[r2SCAN] Hf2N2Se (#194): static relative permittivity = 21.1
[PBEsol] Si3Se4 (#55), -0.8% strain applied along the [010] axis (remark: doubtful): E(ε) − E(0) = 0.517 meV/atom
[r2SCAN] YZn2Al2 (#69): volume = 18.1 Å3/atom
[HSE06] La2Ir2Ni (#71): E_f = -0.62 eV atom⁻¹